Computed values

PBEsol on HSE06 geometries gives silver on the titanium site in tetragonal strontium titanate (space group I4/mcm, no. 140) (charge -2, spin 1/2, about Ci symmetry, nucleus: Ag with 6 O at 2.07 to 2.24 Å, part of the defect and with the most spin) (remark: transition-metal guests' couplings missed their lab check; some of the distortion may be the host's own; the orbital term is left out, and may be large) an a_iso(¹⁰⁷Ag) of 44.1 MHz and a ¹⁰⁷Ag dipolar hyperfine coupling T (A_∥ = a_iso + 2T) of -28.1 MHz. PBEsol on HSE06 geometries gives Ag on Zn's site next to interstitial Li in wurtzite ZnO (space group P63mc) (charge +1, spin 1/2, about Cs symmetry, nucleus: Ag with 4 O at 2.03 to 2.38 Å and 1 Li at 2.60 Å, part of the defect and with the most spin) (remark: transition-metal guests' couplings missed their lab check; the orbital term is left out, and may be large) an a_iso(¹⁰⁷Ag) of -78.3 MHz and a ¹⁰⁷Ag dipolar hyperfine coupling T (A_∥ = a_iso + 2T) of -16.8 MHz.